DFT results

[r2SCAN+rVV10] orthorhombic (Pca2_1) Hf0.5Zr0.5O2(001) ferroelectric capacitor with Mo(110) electrodes at zero bias, 8 cation planes thick, ordered alloy, bcc Mo strained to fit the film, abrupt single-domain model, polarization counted from cubic fluorite, with Pt in place of the metal of the electrode's first plane at its top interface, polarized away from the top interface, at the interface that the polarization points away from (remark: not checked against measurements; an electrode reconstructed): number of contacts per unit area between film O and electrode Pt atoms = 7.6 per nm², smallest interatomic separation between film-side O and electrode-side Pt = 2.06 Å, avg. contact length, film O to electrode Pt = 2.11 Å, number of contacts per unit area between film Zr and electrode Pt atoms = 7.6 per nm², smallest interatomic separation between film-side Zr and electrode-side Pt = 3.22 Å, avg. contact length, film Zr to electrode Pt = 3.48 Å